Computed values

Crystal  Space group  System  Theory  Result
W  Im3̄m  Os diffusing by the vacancy mechanism, on the W sublattice, in a pair with one W vacancy  r2SCAN  net Bader charge of the Os atom in the transition state -1.18 e; transition-state osmium magnetic moment 0 μ_B; relaxation volume at the saddle point -6.5 Å^3; nearest osmium-tungsten distance at the transition state 2.66 Å
Ta2N  P-31m  interstitial Os  r2SCAN  Bader charge on Os -1.86 e; Os site moment, m(Os) 0 μ_B; Ω_rel 20.8 Å^3; d_min(Os-Ta) 2.30 Å